| formula | symmetry | theory | density [g/cm³] | energy above competing phases [meV/atom] | cohesive energy [eV/atom] |
|---|---|---|---|---|---|
| monoclinic AcBiO3 (actinium bismuth oxide) | P21/c | r2SCAN+rVV10 | 9.49 | 25 | 5.52 |